crystal, system, method, remark, result
Ge(111):H with one H per top Ge, "etch step Br2(g) → Br (on a further Ge and a further Ge) + Br (on a further H), with the surface's Ge-Ge and Ge-H parted, which frees HBr (the first reaction of Br2 near the Ge-Ge back bond of (*Ge)GeBr3; once the site has reacted with 2 HBr), A = 1.25 nm² per surface cell", r²SCAN+rVV10, not checked against measurements, adsorption energy before reaction (negative if bound) -0.44 eV; reaction energy (from the separated reactants to the product) 0.09 eV
amorphous SiO2 with 4.1 OH per nm², "etch step (*O)2SiF(OH) + HCl(g) → (*O)2SiClF + H2O(g) (HCl replacing OH), at a site where one Si atom starts bonded to F at 1.59, O at 1.59, O at 1.61, O at 1.63 Å, 1.45 nm² cell", ωB97M-V//r²SCAN+rVV10 with a CCSD(T) cluster correction, "not checked against measurements; one patch of a glass that a learned potential made; one site of one small amorphous model; the reference surface relaxed to a lower form; the surface is metastable, as it has a lower form", adsorption energy before reaction (negative if bound) -0.41 eV
clean Si(111)-(2×2) with adatoms, "reaction Si(SiH3)4(g) → Si(SiH3)3* + SiH3* (dissociative adsorption; Si(SiH3)3 goes to the Si adatom and SiH3 to the Si rest atom) at an adatom and the nearest rest atom (bare Si and bare Si), lateral cell area of 1.54 nm²", HSE06-D3(BJ)//r²SCAN+rVV10, not checked against measurements, adsorption energy before reaction (negative if bound) -0.91 eV; reaction energy (from the separated reactants to the product) -2.85 eV